First-principles data

| compound | symmetry | case | theory | remark | result |
|---|---|---|---|---|---|
| amorphous InGaZnO4 (cooled at 3 K/ps) | - | O atom (bonded to 2 In and 1 Ga; 3.35 Å from the defect) at interstitial H (charge +1; as a hydroxyl; nearest metals Ga at 2.3 Å, Zn at 2.4 Å, Zn at 2.5 Å, Ga at 2.6 Å and Zn at 3.2 Å) | r2SCAN | such values missed their lab check; a learned potential made the glass | quadrupole coupling C_Q of ¹⁷O 5.71 MHz; field-gradient asymmetry η 0.25 |
| first transition state in the aqueous oxidation of the Si-Si bond of SiH(SiH3)2-SiH3 (a cluster model of silicon) by H2O2 with NH3 | - | 3 further explicit waters, etchant at 1 mol/L, its parts already together, multistep oxidation; at this point: Si-O forms | B3LYP-D4/C-PCM | - | Si-Si distance (bond to the leaving group) 2.346 Å; magnitude of the imaginary frequency 78 cm-1 |
| Cr + Mn system (two neutral atoms in free space) | - | lowest electronic state found, relative to the separate atoms | scalar-relativistic ωB97M-V | not checked against measurements | interaction energy (1.1 Å apart) 28.97 eV; interaction energy (1.2 Å apart) 15.99 eV; interaction energy (1.3 Å apart) 9.087 eV; interaction energy (1.4 Å apart) 5.677 eV; interaction energy (1.5 Å apart) 3.977 eV; interaction energy (1.6 Å apart) 3.100 eV |
| gas-phase dissociation Ti(CF3)(OMe)3⁻ → Ti(CF3)(OMe)2 + OCH3⁻ | - | - | ωB97M-V//ωB97X-D3(BJ) | not checked against measurements | dissociation energy at 0 K 3.70 eV |
| reaction Ti(CH3)(Cp)* → Ti(Cp)* + CH3* on Si-terminated C54-TiSi2(111) | - | - | rev-vdW-DF2 | this method missed its lab check | activation barrier from the adsorbed reactant 0.12 eV |
| transition state in the aqueous cleavage of the Si-Cl bond of Si(OSiH3)3-Cl (a cluster model of SiO2 with leftover Cl) by water | - | 3 further explicit waters, in pure water, direct path with no adduct; at this point: Si-O forms, Si-Cl breaks and 2 H transfers | B3LYP-D4/C-PCM | - | Si-Cl distance (bond to the leaving group) 2.179 Å; magnitude of the imaginary frequency 146 cm-1; Si-O distance (forming bond) 2.351 Å; angle between the forming bond and the bond to the leaving group 179 degrees |
| clean p(2×2)-reconstructed Si(100) surface with asymmetric dimers | - | band of the Si-O stretch of O bonded to Mo and Si (mixed with the Mo-O stretch of O bonded to Mo and Si; one mode per cell) at the reacting site after the step MoO2Cl2 → MoO2Cl* + Cl*, 1.2 nm² cell | r²SCAN+rVV10 | the product may have lower forms | mean length of the stretching bonds 1.676 Å; Cartesian force constant between the bond's two atoms (along the bond) 18.5 eV/Å²; share of the named motion in the band 78 % |
| α-quartz silicon dioxide | P3_221, no. 154 | Al–B complex (Al_Si–B_Si), charge -1, spin 1/2, about C1 symmetry, nucleus: O with 1 B at 1.44 Å and 1 Si at 1.59 Å, 2.35 Å from the atom with the most spin | HSE06 | HSE06, which gave the structure, may spread the hole too far | isotropic ¹⁷O hyperfine coupling a -2.66 MHz; axial ¹⁷O hyperfine coupling b (A∥ = a + 2b) -9.21 MHz; quadrupole coupling eQVzz/h of ¹⁷O -6.10 MHz; field-gradient asymmetry η 0.34; net spin on the atom (in its Voronoi cell) 0.049 electrons; net s spin on the atom (in its PAW sphere) 0.001 electrons |